Q: What does PET-MAD-S 1.6 (machine-learned potential) give for a (10-11)-oriented As3 Sn4 surface (R-3m, rhombohedral) (10.6 Å film)?
A: The specific surface energy is 0.5 J m-2.